First-principles data

When Cu on Ni's site in Ni2Al3 (P-3m1) is calculated with RPBE + defect scattering theory (remark: not checked against measurements), the residual resistivity in the dilute limit (averaged over directions) is 1.11 μΩ cm per at.%.

When P42/nmc tetragonal Hf0.5Zr0.5O2, Sr on 3.12% of cation sites, compensating O vacancies on 1.56% of O sites (clamped to the polar phase's (111) plane at +3% biaxial strain, in its own lowest orientation, one quasi-random Zr16Hf15SrO63 cell) is calculated with r²SCAN+rVV10 (remark: not checked against measurements; the tetragonal cell is distorted, and is tetragonal only on average), the mean optical permittivity is 4.78.

We ran ωB97X-D3(BJ) on an intermediate along the protonolysis pathway Rh(CH2CHCH2)(CO)2(g) + HI(g) → RhI(CO)2(g) + CH3CHCH2(g) (singlet, whose only reacting bonds are the old Rh-C and the new Rh-I) and found that its entropy at 298 K and 1 bar relative to the separated reactants is -146.0 J/(mol K), its Rh-H distance (additional bond between the two reactants) is 1.55 Å, its Rh-H Mayer bond order (additional bond between the two reactants) is 0.84 and its total Hirshfeld charge on the first reactant's atoms is 0.38 e.

When an In atom (neighbours O at 2.12, 2.16, 2.21, 2.41, 2.50 and 2.55 Å; H at 1.92 Å; nearest metal Ga at 2.97 Å; 1.92 Å from the defect) at interstitial H (charge -1; as H on metal; nearest metals In at 1.9 Å, In at 2.0 Å, Ga at 2.8 Å, Ga at 3.0 Å and In at 3.3 Å) in amorphous In-Ga-Zn oxide (In:Ga:Zn = 2:2:1) is calculated with LAK on r²SCAN geometries (remark: such values missed their lab check, which had only other elements; a learned potential made the glass; usually not the lowest form at this charge), the quadrupole coupling C_Q of ¹¹⁵In is 304 MHz and the field-gradient asymmetry η is 0.10.

We ran LC-ωPBE-D3(BJ)/SMD//B3LYP-D4 on aqueous-phase Ge–H bond breaking by the OH⁻ ion in GeH(GeH3)2-H (a molecular model of germanium) (4 further explicit waters, etchant at 1 mol/L, an alternative to the lowest path found, direct path with no adduct) (remark: this method missed its lab check; ωB97M-V's barriers for Ge and SiGe are far above those from measured etch rates) and found that its Gibbs energy barrier at 25 °C (largest rise from the reactants or any minimum reached first) is 136.4 kJ/mol.

We ran scalar-relativistic ωB97M-V on a single gas-phase pair of neutral C and Ba atoms (lowest electronic state found, relative to the separate atoms) (remark: not checked against measurements) and found that its interaction energy (0.15 Å apart) is 10863.3 eV, its interaction energy (0.2 Å apart) is 6252.3 eV, its interaction energy (0.25 Å apart) is 3862.9 eV, its interaction energy (0.3 Å apart) is 2545.3 eV, its interaction energy (0.35 Å apart) is 1772.8 eV and its interaction energy (0.4 Å apart) is 1280.9 eV.

When an O atom (bonded to 2 In and 1 Ga at 1.77 to 2.09 Å) in amorphous phase of In-Ga-Zn-O with 2:3:1 cation stoichiometry (defect-free, quenched sample 2) is calculated with r²SCAN with semicore states (remark: such values missed their lab check; a learned potential made the glass), the quadrupole coupling C_Q of ¹⁷O is 4.17 MHz.

When one extra Pb atom in 7% F fluorosilicate glass (SiOF) (Fermi level at mid-gap) is calculated with r²SCAN+rVV10 on r²SCAN geometries (remark: not checked against measurements; the glass is a bond-switching model), the most stable charge state is 1 e.

We ran TASK on r²SCAN geometries on heavily antimony-doped germanium (Fd-3m, 3.12% of sites substituted, 1.4×10²¹ cm⁻³) (periodic array of neutral dopants, at the undoped r2SCAN lattice, no spin-orbit coupling, conduction band edge taken at L) (remark: not checked against measurements) and found that its energy of the conduction valley at Γ relative to the band edge (undoped host) is -0.077 eV, its change on doping in the energy of the conduction valley at Γ relative to the band edge is 0.043 eV, its energy of the conduction valley at 0.81 of the way from Γ to X relative to the band edge (undoped host) is 0.439 eV and its change on doping in the energy of the conduction valley at 0.81 of the way from Γ to X relative to the band edge is -0.047 eV.

We ran rev-vdW-DF2 on the (110) face of rhodium with one magnesium atom incorporated substitutionally in its first atomic layer and found that its height of Mg above the clean surface's top atoms is 0.30 Å, its displacement of Mg from the lattice site is 0.30 Å, its distance from Mg to the nearest Rh is 2.75 Å, its Bader charge of Mg is 1.40 e and its largest displacement of a host atom is 0.04 Å.

We ran optB88-vdW//rev-vdW-DF2 on dissociation of adsorbed Al(C2H5)I into Al(C2H5)* and I* on Al-terminated Al3Ti(110) (remark: this method puts whole depositions too far uphill) and found that its reaction energy (each species adsorbed separately) is 0.15 eV.

When an O atom (bonded to 1 In, 1 Ga and 1 Zn; 2.28 Å from the defect) at interstitial H (charge -1; as a hydroxyl; nearest metals Zn at 2.6 Å, Ga at 2.6 Å, In at 2.8 Å, Ga at 2.9 Å and Zn at 3.3 Å) in amorphous phase of In-Ga-Zn-O with 3:2:1 cation stoichiometry is calculated with HSE06 on r²SCAN geometries (remark: such values missed their lab check; a learned potential made the glass; metals trap two of the electrons, and in HSE06 such forms are almost never as stable as charge +1; includes a lasting rearrangement of the glass), the quadrupole coupling C_Q of ¹⁷O is -3.46 MHz.